DFT results

## Ba<sub>2</sub>SrTiSn<sub>2</sub>O<sub>9</sub> (space group P-3m1)
r²SCAN-L results
remark: doubtful: the cell and its end members may not have kept one structure
energy of mixing ΔE<sub>mix</sub> (reference states: Ba<sub>3</sub>TiSn<sub>2</sub>O<sub>9</sub> and Sr<sub>3</sub>TiSn<sub>2</sub>O<sub>9</sub>, both in space group P-3m1): 2.896 meV per atom